First-principles data

| compound | system | theory | remark | log10 of the forward rate constant in s⁻¹ (200 °C, per site at unit coverages) | log10 of the forward rate constant in s⁻¹ (300 °C, per site at unit coverages) | log10 of the forward rate constant in s⁻¹ (400 °C, per site at unit coverages) | log10 of the backward rate constant in s⁻¹ (300 °C, per site at unit coverages) |
|---|---|---|---|---|---|---|---|
| the reaction CH3N(CH)CH2* + O* → CH3N(C)CH2* + OH* on Mo(110) | - | harmonic transition-state theory on rev-vdW-DF2 | this method missed its lab check on barriers | 1.5 | 3.5 | 4.9 | 10.3 |
| Ru(acac)2* + H* → Ru(acac)* + Hacac* on Ru(0001) | Hacac: acetylacetone (enol), acac: acetylacetonate | harmonic transition-state theory on RPBE//rev-vdW-DF2 | the saddle is only one stage's, and another may be higher; DFT didn't follow the whole path | 1.0 | 3.5 | 5.3 | -2.4 |